Task: estimate the PET-OMAD-S+D3(BJ) (machine-learned potential) result for LiGaSeS (No. 10) (SL with (m, n) = (1, 1)).
Answer: B0 61 GPa

Task: estimate the PBEsol result for FeNiB2 (No. 26) (SL with (m, n) = (1, 1)) (remark: doubtful: the average over energy may be far from the value at the Fermi level itself, and can even change the other way).
Answer: average DOS within approximately ±0.4 eV of the Fermi level 0.404 states/eV per atom